crystal; symmetry; case; functional; remark; result
MoAs2; C2/m; -; PBEsol; -; D(E) averaged from about 0.4 eV below to about 0.4 eV above EF 0.386 states/eV per atom
Bi4As4Se8TeS3; Pm; -; rev-vdW-DF2; -; "average distance from Te to its 6 nearest neighbors 3.077 Å; average distance from S to its 6 nearest neighbors 2.899 Å"
(0001) Ga3Cu3Pd surface; P63/m; 10.4 Å thick film; PBEsol; -; γ_surf 1.14 J/m²
Pt2Cu; P-1; neutral Cu vacancy (next to 4 Cu and 8 Pt), 36-atom cell; HSE06; -; D(E) averaged from about 0.4 eV below to about 0.4 eV above EF 0.568 states/eV per atom
(100) Sn2Pb3Se5 surface; Immm; 8.5 Å thick film; PBEsol; -; γ_surf 0.33 J/m²
RuMnLuSi2; I-4m2; -; r2SCAN; -; "cell parameter a 3.933 Å; lattice parameter c 10.20 Å; density ρ 8.148 g/cc; average nearest-neighbor distance 2.516 Å; average distance from Lu to its 16 nearest neighbors 3.124 Å"
(100) orthorhombic calcium metagermanate perovskite surface; -; 5.3 Å thick film; HSE06; -; ionization potential 6.27 eV
Au2Ag8Zn; C2/m; -; GAM; -; calculated energy gap 0.00 eV
RhRu2; P3m1; Pd substituting for Rh (site 4 of 4), Pd doping level: 25%; LDA; -; D(E) averaged from about 0.4 eV below to about 0.4 eV above EF 0.981 states/eV per atom
YLi2RbCl6; R-3; neutral Li interstitial, pure-element reservoirs, 40-atom supercell; WC; doubtful: it includes the strain energy of another functional's geometry; energy of formation 1.31 eV
OsBa2HO6; Cm; -; HSE06; "not the ground state; doubtful"; calculated widest band gap in the vicinity of the Fermi level 1.426 eV
Sr4RbCs3Sb4; I4mm; -; PET-OMAD-S (machine-learned potential); -; "transverse sound velocity vt of the polycrystalline aggregate 1.267 km s⁻¹; θD^el 118.2 K"
ZrSi3O8; Cmmm; neutral O vacancy defect (next to 3 Si), pure-element reservoirs, 24-atom supercell; MACE-MPA-0 (machine-learned potential); -; energy of formation 5.72 eV
(10-11) InAg4 surface; R-3m; 5.1 Å thick film; r2SCAN; -; "average nearest-neighbor distance 2.781 Å; vertical distance between the film's topmost and bottommost nuclei 3.742 Å; shortest interatomic distance 2.769 Å"
Np4O4IBr3; I4mm; -; rev-vdW-DF2; doubtful; "D(E) averaged from about 0.4 eV below to about 0.4 eV above EF 1.792 states/eV per atom; spin polarisation near the Fermi level 99.87 %"
PdYMg; Pnma; -; r2SCAN; -; D(E) averaged from about 0.4 eV below to about 0.4 eV above EF 0.585 states/eV per atom
Zn2Ca2Sr; I4/mmm; -; r²SCAN+SOC; doubtful: it includes the strain energy of another functional's geometry; formation enthalpy -0.10 eV per atom
GaRuMg2; P63/mmc; -; r2SCAN; -; "cell parameter a 4.316 Å; lattice parameter c 8.685 Å"
CoMnO4; C2/m; -; rVV10; doubtful; calculated energy gap 0.00 eV
ZnCd2SSe2; P3m1; neutral Se vacancy defect (site 2 of 4), pure-element reservoirs, 36-atom supercell; r2SCAN; -; energy of formation 2.71 eV
(001) CuAg5Au6 surface; Immm; 12.1 Å thick film; LDA; doubtful: it includes the strain energy of another functional's geometry; γ_surf 1.54 J/m²
Cd4SSe3; Pm; neutral Se-on-Cd antisite (site 5 of 8), 32-atom cell, from the pure elements; r²SCAN+D3(BJ); -; energy of formation 3.41 eV
(0001) CrInO3 surface; R-3; 9.4 Å thick film; HISS; -; magnetic moment per atom 0.60 Bohr magnetons per atom
FeWV2; Fm-3m; neutral W vacancy defect, pure-element reservoirs, 32-atom supercell; r2SCAN; -; energy of formation 1.70 eV
Ni13V2; P-1; neutral Ni vacancy defect (site 4 of 7), 30-atom supercell, Ni-rich conditions; PBEsol; -; energy of formation 1.77 eV
(010) NiW2B2 surface; Immm; 4.5 Å thick film; r2SCAN; -; "average nearest-neighbor distance 1.995 Å; vertical distance between the film's topmost and bottommost nuclei 3.546 Å; shortest interatomic distance 1.783 Å"
V5TiS6; P-31m; -; PBEsol; -; D(E) averaged from about 0.4 eV below to about 0.4 eV above EF 0.749 states/eV per atom
AlZn3Y4; Pmmm; neutral interstitial C atom, pure-element reservoirs, 32-atom supercell; LDA; doubtful: it includes the strain energy of another functional's geometry; energy of formation -0.24 eV
(010) AlGa2As3 surface; Cc; 3.5 Å thick film; r2SCAN; -; γ_surf 0.54 J/m²
In4AlP2Sb3; Imm2; (010) surface, 4.4 Å film; r2SCAN; -; ionization potential 4.70 eV
NbMo3Se4Te4; P3m1; I substituting for Te (site 2 of 4), 25% I; rev-vdW-DF2; doubtful: the average over energy may be far from the value at the Fermi level itself, and can even change the other way; D(E) averaged from about 0.4 eV below to about 0.4 eV above EF 0.234 states/eV per atom
Ga4In3AsSb6; Cm; neutral Ga vacancy defect (site 3 of 4), pure-element reservoirs, 42-atom supercell; HSE06; doubtful: it includes the strain energy of another functional's geometry; energy of formation 3.02 eV